Computed values

C at the asymmetric 61.9° grain boundary (1 -5 5)/(-7 -1 1) (Σ17) in bcc Mo, lowest-energy configuration from the search, coverage 5.64 nm⁻²
functional: RPBE
remark: not checked against measurements; a lower structure may exist
segregation energy from its most stable site in bulk Mo (negative if bound) (mean per solute atom): -1.88 eV